r²SCAN's bands fitted to HSE06's (with spin-orbit coupling) predicts that wurtzite BeTe (space group P63mc, hexagonal) (temperature: 300, bands: hse06, carriers: holes, doping: 19) has a band gap of the bands used, in HSE06 with spin-orbit coupling of 2.60 eV.
r2SCAN predicts that the (001) surface of Y2CS (space group C2/m) has a surface energy of 1.04 J/m².
r²SCAN+rVV10 predicts that stannite CuZn2GaSe4 (space group I-42m) has a volume of 22.0 Å³ per atom.
r2SCAN predicts that Sr3Sc4O8 (space group R-3m, rhombohedral) has a net magnetic moment of 0.00 μB per atom.
r2SCAN gives the (11-21) face of Mn3Co3Ge2Si (space group P-62m, hexagonal) a surface energy of 1.48 J/m².
r²SCAN+rVV10 gives CsGd2CuS4 (space group Cmcm) a net magnetic moment of 0.00 μB per atom.
r2SCAN predicts that Li4Si2H (space group C2/m, monoclinic) has a phonon-limited resistivity at 300 K along the best direction in r2SCAN of 11.10 μΩ cm, a ratio of the highest to the lowest resistivity by direction in r2SCAN of 5.93, a phonon-limited resistivity at 77 K by Ziman's formula in r2SCAN of 1.30 μΩ cm, a rise of the phonon-limited resistivity with temperature at 300 K in r2SCAN of 0.457 % per K, a Drude lifetime of the electrons at 300 K in r2SCAN of 24.8 fs and a plasma energy in r2SCAN of 3.32 eV.
r2SCAN predicts that the (10-10) face of Pt5Al2O4 (space group P-3m1, trigonal) has a surface energy of 1.71 J/m².
r2SCAN gives NaYAg3Sc3S8 (space group R-3m, rhombohedral) a net magnetic moment of 0.00 μB per atom.
r²SCAN+U gives Na2PbNiO4 (space group C2/c, monoclinic) a shear modulus of 62 GPa and a Young's modulus of 155 GPa.
r2SCAN gives Sc4SbSeI4 (space group P2/m) a width of the hyperbolic range of photon energy of 0.79 eV, a chroma C* of 16, a lightness L* of 48, a redness a* of 16, a yellowness b* of 2 and a least plasma energy over polarisations of 0.51 eV.
r2SCAN gives Na4Sr(CN2)3 (space group Im-3m, cubic) a static dielectric constant of 10.9.